DFT results

| Crystal | System | Functional | Remark | Defect formation energy [eV] |
|---|---|---|---|---|
| GeTe | neutral Te vacancy in a sheet, 36-atom cell, Ge-rich | HSE06 | doubtful: it includes the strain energy of another functional's geometry | 2.1 |